compound, symmetry, system, functional, remark, ratio of the two largest principal plasma energies (smaller/larger)
1T-PtSe2, P-3m1, "wavelength: 633, thickness: 10", DFT-r2SCAN, "only rough, in a semimetal", 0.81